crystal; symmetry; system; functional; K0 [GPa]
TeSeO6; #148; superlattice period 1 + 1; PET-MAD-S 1.6 (machine-learned potential); 132
NbRuAl2; P4/mmm; -; MACE-MPA-0 (machine-learned potential); 163
GaAl4N5; #44; -; PET-OMat-S+D3(BJ) (machine-learned potential); 195
Ba4SrN2S2; #12; -; SevenNet-0+D3(BJ) (machine-learned potential); 35
In4TeSeS2; R3m; -; PET-MAD-S 1.6+D3(BJ) (machine-learned potential); 30
Co2PdAl3; #123; -; AM05; 185
Ta2WV; P4/mmm; -; PET-OMAD-S (machine-learned potential); 195
ScNb2Zn6; #191; -; PET-OMat-S (machine-learned potential); 108
WPt2Cu; #47; -; PBEsol; 278
cadmium gallium sulfide; #111; -; HSE06; 54
Y5SbBi4; #71; -; SevenNet-l3i5 (machine-learned potential); 55
Mg2ZrN2; #164; -; PBEsol; 116